Calculated properties

Sc4CuS2 [Cmcm] by r2SCAN meta-GGA → E_f -1.29 eV/atom